First-principles data

Formula	System	Method	Remark	Result
bare TiSi2(001) in the C54 phase	reaction Hf(NMe2)4 → Hf(NMe2)3* + NMe2* (Hf(NMe2)4 = tetrakis(dimethylamido)hafnium) at a full inhibitor layer of trimethoxy(propyl)silane (bound by Si(nPr)(OMe)3 → SiC5H13O2* + CH3O*; 1.3 per nm²), 1.57 nm² cell, gas at 10 Pa	transition-state theory on optB88-vdW//r²SCAN+rVV10	not checked against measurements; from a constrained structure, not a true saddle; the slab has a lower form; with estimated vibrations	log10 of the first-order rate constant for reaction of the adsorbed species, in s⁻¹, at 250 °C -11.2
amorphous Al2O3 with 7.2 OH per nm²	reaction O-H* + MoCl5 → O-MoCl4* + HCl at a full inhibitor layer of 1-octanethiol (bound by OctSH + OH* → C8H17S* + H2O; 4.5 per nm²), 1.11 nm² cell, gas at 10 Pa	transition-state theory on optB88-vdW//r²SCAN+rVV10	not checked against measurements; a higher saddle may lie on the way; from a constrained structure, not a true saddle; one patch of a glass that a learned potential made; the slab has a lower form; with estimated vibrations	log10 of the first-order rate constant for reaction of the adsorbed species, in s⁻¹, at 400 °C -9.2
amorphous HfO2 with 6.7 OH per nm²	reaction O-H* + Ru(tmm)(CO)3 → O-Ru(CO)3(tmm·H)* (Ru(tmm)(CO)3 = tricarbonyl(trimethylenemethane)ruthenium) at a full inhibitor layer of ethanol (bound by EtOH + OH* → C2H5O* + H2O; 5.9 per nm²), less one molecule per cell,, 1.19 nm² cell, gas at 10 Pa	transition-state theory on rev-vdW-DF2//r²SCAN+rVV10	not checked against measurements; from a constrained structure, not a true saddle; one patch of a glass that a learned potential made; with estimated vibrations	log10 of the first-order rate constant for reaction of the adsorbed species, in s⁻¹, at 250 °C -11.0
NH2/NH-terminated amorphous Si3N4 (4.3 NH2/nm², 4.3 NH/nm²)	reaction Ru(chd)(CO)3 → RuC9H8O3(NH2)* (in which the surface's Si-N bond parts, with what it took from the surface in brackets; Ru(chd)(CO)3 = tricarbonyl(1,3-cyclohexadiene)ruthenium) at a full inhibitor layer of butanal (bound by butanal → C4H8O*; 0.9 per nm²), 1.16 nm² cell, gas at 10 Pa	transition-state theory on optB88-vdW//r²SCAN+rVV10	not checked against measurements; its edge-sharing tetrahedra may be unusually reactive; one patch of a glass that a learned potential made; the slab has a lower form; with estimated vibrations	log10 of the first-order rate constant for reaction of the adsorbed species, in s⁻¹, at 250 °C -1.6
bare TiN(100) surface	reaction butanal → C4H7O* + H* (by C-H scission, with the H going to the surface's N), 1.16 nm² cell, gas at 10 Pa	transition-state theory on rev-vdW-DF2//r²SCAN+rVV10	this method missed its lab check on sticking probabilities; the path was followed in a higher electronic state; with estimated vibrations	log10 of the first-order rate constant for reaction of the adsorbed species, in s⁻¹, at 250 °C 4.4
bare (110) face of tungsten	reaction [C2H5S]* + HfCl4 → Cl* + [C2H5S]HfCl3 at a full inhibitor layer of ethanethiol (bound by EtSH → C2H5S* + ½ H2; 6.1 per nm²), 1.48 nm² cell, gas at 10 Pa	transition-state theory on optB88-vdW//r²SCAN+rVV10	not checked against measurements; from a constrained structure, not a true saddle; the top may be a constrained point on the way into the layer; with estimated vibrations	log10 of the first-order rate constant for reaction of the adsorbed species, in s⁻¹, at 250 °C -9.3
methylated amorphous SiO2 (a model of SiOCH), with 2.8 Si-CH3 and 1.4 OH per nm²	reaction O-H* + Hf(NMe2)4 → O-Hf(NMe2)3* + HNMe2 (Hf(NMe2)4 = tetrakis(dimethylamido)hafnium) at a full inhibitor layer of butylphosphonic acid (bound by BuPO3H2 + OH* → PC4H10O3* + H2O; 0.7 per nm²), 1.45 nm² cell, gas at 10 Pa	transition-state theory on HSE06-D3(BJ)//r²SCAN+rVV10	not checked against measurements; from a constrained structure, not a true saddle; one patch of a glass that a learned potential made; the slab may have a lower form; the top may be a constrained point on the way into the layer; with estimated vibrations	log10 of the first-order rate constant for reaction of the adsorbed species, in s⁻¹, at 250 °C 5.1
bare (111) face of copper	reaction [C6H6N]* + RuCp2 → C5H5* + [C6H6N]Ru(C5H5) (RuCp2 = bis(cyclopentadienyl)ruthenium) at a full inhibitor layer of aniline (bound by aniline → C6H6N* + ½ H2; 5.4 per nm²), less one molecule per cell,, 1.48 nm² cell, gas at 10 Pa	transition-state theory on optB88-vdW//r²SCAN+rVV10	not checked against measurements; a higher saddle may lie on the way; a lower path may exist; an inhibitor lifts off the surface, over an unknown barrier; from a constrained structure, not a true saddle; with estimated vibrations	log10 of the first-order rate constant for reaction of the adsorbed species, in s⁻¹, at 250 °C -25.8
bare Ru(0001)	reaction Ru(C6H6)(chd) → C12H13Ru* + H* (by C-H scission; Ru(C6H6)(chd) = (benzene)(1,3-cyclohexadiene)ruthenium) at a full inhibitor layer of acetic acid (bound by AcOH → C2H3O2* + ½ H2; 7.6 per nm²), 1.57 nm² cell, gas at 10 Pa	transition-state theory on optB88-vdW//r²SCAN+rVV10	not checked against measurements; from a constrained structure, not a true saddle; the inhibitors move aside, over an unknown barrier; with estimated vibrations	log10 of the first-order rate constant for reaction of the adsorbed species, in s⁻¹, at 250 °C -48.9
amorphous WO3 with 4.1 OH per nm² (a model of tungsten's native oxide)	reaction [C2H5O]* + MoO2Cl2 → Cl* + [C2H5O]MoO2Cl at a full inhibitor layer of ethanol (bound by EtOH + OH* → C2H5O* + H2O; 3.4 per nm²), 1.46 nm² cell, gas at 10 Pa	transition-state theory on optB88-vdW//r²SCAN+rVV10	not checked against measurements; from a constrained structure, not a true saddle; one patch of a glass that a learned potential made; the products lie above the transition state; with estimated vibrations	log10 of the first-order rate constant for reaction of the adsorbed species, in s⁻¹, at 400 °C -1.5
amorphous Si2N2O (1.7 NH2/nm², 3.4 OH/nm², 3.4 NH/nm²)	reaction N-H* + B2H6 → N-B2H5* + H2, 1.18 nm² cell, gas at 10 Pa	transition-state theory on HSE06-D3(BJ)//r²SCAN+rVV10	r2SCAN+rVV10 missed its lab check on sticking probabilities; a lower path may exist; its edge-sharing tetrahedra may be unusually reactive; one patch of a glass that a learned potential made; other bonds change too; the slab has a lower form; with estimated vibrations	log10 of the first-order rate constant for reaction of the adsorbed species, in s⁻¹, at 250 °C -0.5
OH-terminated amorphous Ta2O5 (4.7 OH nm⁻²)	reaction MoOCl4 → MoOCl3* + Cl* (with one of the surface's O pulled off it and onto the Mo), 1.27 nm² cell, gas at 10 Pa	transition-state theory on HSE06-D3(BJ)//r²SCAN+rVV10	r2SCAN+rVV10 missed its lab check on sticking probabilities; a lower path may exist; includes a surface proton's move; one patch of a glass that a learned potential made; the slab has a lower form; with estimated vibrations	log10 of the first-order rate constant for reaction of the adsorbed species, in s⁻¹, at 250 °C 9.5